DFT results

According to HSE06+D3, C20H16Br2 in P-1 (external pressure of 4.5 GPa) has a d_max from H to its first coordination shell of 1.082 Å and a volume strain ε_V of -19.52 %.